Calculated properties

With r2SCAN, we obtain for Cr2AlB2 (Cmmm) a volume scaling exponent of the magnetic moment of 6.89 and a bulk modulus −V(∂P/∂V) of 205 GPa. With r2SCAN, we obtain for MnCu6Ga (P-6m2) a volume scaling exponent of the magnetic moment of 0.36 and a bulk modulus −V(∂P/∂V) of 143 GPa. Calculations on KMnPO4 (P-1) with r²SCAN+U yield a volume scaling exponent of the magnetic moment of 0.03 and a bulk modulus −V(∂P/∂V) of 31.0 GPa. With r2SCAN, we obtain for Sr6Mg2In (Fmmm) a volume scaling exponent of the magnetic moment of 2.44 and a bulk modulus −V(∂P/∂V) of 17.7 GPa. With r2SCAN, we obtain for Zr5Bi (Cmmm) a volume scaling exponent of the magnetic moment of 4.34 and a bulk modulus −V(∂P/∂V) of 94.4 GPa. With r2SCAN, we obtain for V2CrFe (P4/mmm) a volume scaling exponent of the magnetic moment of 3.21 and a bulk modulus −V(∂P/∂V) of 114 GPa. Calculations on Fe2CoNi9 (P4/mmm) with r2SCAN yield a volume scaling exponent of the magnetic moment of 0.39 and a bulk modulus −V(∂P/∂V) of 214 GPa. With r2SCAN, we obtain for PdAsO4 (Cm) a volume scaling exponent of the magnetic moment of -3.87 and a bulk modulus −V(∂P/∂V) of 107 GPa.